Simulation summary

Crystal & Space group & Case & Functional & Density of states within about 0.4 eV of the Fermi level [states/eV per atom] \\
\hline
In3Pd7 & C2/m, no. 12 & neutral palladium monovacancy (site 2 of 4), 30-atom cell & MS1 & 0.375 \\